[r²SCAN] an O vacancy with added H near the interface of monoclinic HfO2(001) on amorphous SiO2, 0.8 Å into the monoclinic HfO2 from interface 2 (remark: one site in one model; includes a wider rearrangement of the stack; the same calculation in HSE06 missed its lab check): ε(0/-1) − E_VBM (monoclinic HfO₂) = 4.30 eV